{"compound": "Int-1 on the aqueous F⁻ pathway breaking the Ge-Si bond of the cluster Ge(SiH3)(OH)F-SiH3 (model of SiGe)", "system": "3 further explicit waters, etchant at 1 mol/L, associative path; at this point: adduct", "method": "B3LYP-D4/C-PCM", "Ge–Si_LG distance (LG: leaving group) [Å]": 2.395}
{"compound": "third transition state in the aqueous cleavage of the Ge-Si bond of Ge(OH)2-Si on an edge of a ten-atom cage cut from silicon and capped with H, as on a (100) face, with Si elsewhere (a cluster model of SiGe) by HF2⁻", "system": "3 further explicit waters, etchant at 1 mol/L, associative path; at this point: 3 H transfers", "method": "B3LYP-D4/C-PCM", "Ge–Si_LG distance (LG: leaving group) [Å]": 4.184, "imaginary frequency (absolute value) [cm^-1]": 1496}
{"compound": "intermediate formed during Ge–Si scission of GeH2(SiH3)-SiH3 (SiGe model cluster) by OH⁻ in water", "system": "1 further explicit water, etchant at 1 mol/L, direct path with no adduct; at this point: with the bond broken and a new group on the center", "method": "B3LYP-D4/C-PCM", "Ge–Si_LG distance (LG: leaving group) [Å]": 4.077, "internuclear separation R(Ge–O) of the new bond [Å]": 1.835, "angle subtended at the central atom by the added group and the leaving group [deg]": 53}
{"compound": "transition state of the aqueous hydrolytic cleavage of Ge-Si in Ge(SiH3)(OH)2-SiH3 (SiGe model cluster)", "system": "no further explicit waters, etchant at 1 mol/L, direct path with no adduct; at this point: Ge-O forms, Ge-Si breaks and H transfer", "method": "B3LYP-D4/C-PCM", "Ge–Si_LG distance (LG: leaving group) [Å]": 3.269, "imaginary frequency (absolute value) [cm^-1]": 174, "r(Ge–O, forming) [Å]": 1.991, "∠(incoming group···central atom–leaving group) [deg]": 71}
{"compound": "second intermediate in the aqueous oxidation of the Ge-Si bond of Ge(SiH3)(OH)F-SiH3 (a cluster model of SiGe) by HO2⁻", "system": "3 further explicit waters, etchant at 1 mol/L, multistep oxidation; at this point: with the bond broken and nothing in its place", "method": "B3LYP-D4/C-PCM", "Ge–Si_LG distance (LG: leaving group) [Å]": 5.424}
{"compound": "transition state in the aqueous cleavage of the Ge-Si bond of GeH3-SiH3 (a cluster model of SiGe) by HF with H3O⁺", "system": "3 further explicit waters, etchant at 1 mol/L, its parts already together, direct path with no adduct; at this point: Ge-F forms, Ge-Si breaks and 3 H transfers", "method": "B3LYP-D4/C-PCM", "Ge–Si_LG distance (LG: leaving group) [Å]": 3.032, "imaginary frequency (absolute value) [cm^-1]": 672, "r(Ge–F, forming) [Å]": 1.929, "∠(incoming group···central atom–leaving group) [deg]": 165}
{"compound": "TS for Ge-Si bond rupture in GeH2(SiH3)-SiH3 (cluster model of SiGe) by aqueous HF2⁻", "system": "1 further explicit water, etchant at 1 mol/L, direct path with no adduct; at this point: Si-F forms, Ge-F forms, Ge-Si breaks and H transfer", "method": "B3LYP-D4/C-PCM", "Ge–Si_LG distance (LG: leaving group) [Å]": 3.400, "imaginary frequency (absolute value) [cm^-1]": 459, "r(Ge–F, forming) [Å]": 1.861, "∠(incoming group···central atom–leaving group) [deg]": 162}
{"compound": "TS2 structure for aqueous-phase Ge–Si scission of Ge(SiH3)(OH)F-SiH3 (a molecular model of SiGe) by the OH⁻ anion", "system": "3 further explicit waters, etchant at 1 mol/L, associative path; at this point: Ge-Si breaks", "method": "B3LYP-D4/C-PCM", "Ge–Si_LG distance (LG: leaving group) [Å]": 3.688, "imaginary frequency (absolute value) [cm^-1]": 41}